Computed values

compound  space group  system  method  remark  l = 1 component of the spin population in the atom's PAW sphere [electrons]
tetragonal SrTiO3  -  rhodium dopant on a titanium site, charge 0, spin 1/2, about C1 symmetry, nucleus: O with 1 Ti at 1.95 Å, 1 Rh at 1.96 Å and 3 Sr at 2.68 to 2.76 Å, 1.96 Å from the atom with the most spin, mean of 2 alike  HSE06  some of the distortion may be the host's own  0.048
rutile GeO2  P42/mnm, tetragonal  nitrogen–nitrogen complex (N_{O}–N_{O}), charge 0, spin 1, about C2h symmetry, nucleus: O with 3 Ge at 1.88 to 1.90 Å, 2.47 Å from the atom with the most spin, mean of 2 alike  HSE06  -  0.001